Calculated properties

rev-vdW-DF2//r²SCAN+rVV10 gives the etch step (*O)3SiCl + HF(g) + H2O(g) → (*O)3SiF + HCl(g) + H2O(g) (HF replacing Cl, with H2O as the proton's relay) on hydroxylated α-cristobalite SiO2(101) (4.9 OH/nm², single silanols) (1.63 nm² cell) (remark: not checked against measurements) a co-adsorption energy of the two reactant molecules (negative if bound) of -1.24 eV, a reaction energy from separated reactants to separated products of -0.36 eV and a ΔE_rxn (separated reactants → separated products, best site found) of -0.46 eV.
RPBE//r²SCAN+rVV10 gives the etch step (*Si)SiH2Cl + HF(g) + H2O(g) → *SiH + H2O(g) + SiH2ClF(g) (HF breaking the last Si-Si back bond, with H2O as the proton's relay) on Si(111), with one H on each top Si atom (1.15 nm² cell) (remark: not checked against measurements) a co-adsorption energy of the two reactant molecules (negative if bound) of -0.32 eV, a reaction energy from separated reactants to separated products of -1.26 eV, a reaction energy from separated reactants to adsorbed products of -1.08 eV and a ΔE_des for removal of both gas-phase products of -0.19 eV.